First-principles data

K2Li2HfS4 (space group C2/m) | rev-vdW-DF2 (remark: doubtful) | me* 0.54 m_e
Ba2VO3 (space group C2/m) | HISS | me* 0.70 m_e
CsRbBa2P2 (space group P-4m2) | hybrid DFT (HSE06) | me* 0.27 m_e
AlSiTaO6 (space group P42nm) | DFT-PBEsol | me* 0.91 m_e
Y2C3N6 (space group C2/m) | AM05 | me* 0.78 m_e
Lu3CuSiSe7 (space group P63) | DFT (r2SCAN) | me* 0.40 m_e
LaAuO2 (space group P2/c) | optPBE-vdW | me* 0.52 m_e
C4H9NO3 (space group P212121) | r2SCAN+D4 (remark: doubtful) | me* 7.69 m_e
manganese hexafluorotitanate (MnTiF6) (space group Fm-3m), -1% biaxial strain in the (111) plane | DFT (r2SCAN) (remark: doubtful) | me* 3.42 m_e
Al2CF2 (space group R-3m) | r2SCAN+rVV10 | me* 0.48 m_e
Y4Ta3NbO16 (space group C2) | DFT-PBEsol | me* 4.81 m_e
MgHgS2 (space group C2/c) | DFT (r2SCAN) (remark: doubtful) | me* 0.30 m_e